Calculated properties

## F_i in the amorphous HfO₂ plus amorphous SiO₂ stack between TiN(001) electrodes, with an excess O areal density of 1.7 nm⁻², 2.0 Å from the electrode's outer plane at interface 2 (with the amorphous SiO2), 8.6×10¹³ per cm²
DFT-HSE06 results
remark: one site in one model; far spins add noise; not checked against measurements
ΔE_f at the gate-electrode Fermi level, F₂ molecules as reference: -4.05 eV